{"compound": "isopropanol adsorbed on clean Al(111)", "system": "coverage 0.91 per nm², intact", "method": "rev-vdW-DF2", "minimum O-Al distance between adsorbate O and surface Al [angstrom]": 2.04}